Formula; Space group; Theory; Calculated band gap [eV]
La3As2Sb; P-3m1; HSEsol; 0.0
ScAsO3; R3m, no. 160; HSE06; 5.7